DFT results

* ordered In0.25Al0.25Ga0.5Te0.25Se0.75 (Cm), -0.8% biaxial strain in the (100) plane: HSE06+D3(BJ) V/N 26 Å^3/atom
* Cs2AgAuTiS4 (C222), at 1 GPa: WC V/N 26 Å^3/atom